diamond cubic Si [Fd-3m], Sb on Si's site next to Zn on Si's site, charge 0, spin 1/2, about Cs symmetry, nucleus: Si with 4 Si at 2.36 to 2.37 Å, 3.81 Å from the atom with the most spin, mean of 2 alike; PBEsol on HSE06 geometries (remark: probably depends on the cell's size); net unpaired spin inside the atomic Voronoi polyhedron: 0.024 electrons
4H-SiC [P6_3mc], Cr incorporated on the Si sublattice, 4H polytype, charge +1, spin 1/2, on the hexagonal site of Si, about C1 symmetry, nucleus: Si with 4 C at 1.87 to 1.91 Å, 3.11 Å from the atom with the most spin; r²SCAN on HSE06 geometries; net unpaired spin inside the atomic Voronoi polyhedron: 0.012 electrons